DFT results

gallium scandium aluminum oxide Ga2ScAlO6 (P1, #1), +1.5% biaxial strain parallel to (100) by DFT (PBEsol) -> lattice constant a 6.140 Å, lattice constant b 6.425 Å, lattice constant c 6.751 Å, density 4.668 g/cm³, mean distance to the nearest neighbour 1.863 Å, shortest distance from Al to its first shell of neighbours 1.768 Å
intermetallic LiZr2NiIn (Cmmm, #65) by DFT (LDA) (remark: without LO-TO splitting) -> highest zone-center phonon frequency 501 cm⁻¹